Computed values

TASK predicts that O interstitial near the m-HfO$_{2}$(001)/a-SiO$_{2}$ interface (in monoclinic-phase HfO$_{2}$ at 0.1 Å from interface 1, the +2 state bonding to 1 O and the -2 state to 2 Si) (remark: one site in one model; shallow levels aren't counted; includes a wider rearrangement of the stack; the defect moves or rebonds away from this site; its depth differs with its charge) has a stable charge with the Fermi level at the VBM of monoclinic HfO2 of 2 e and a stable charge with the Fermi level at the CBM of monoclinic HfO2 of -2 e.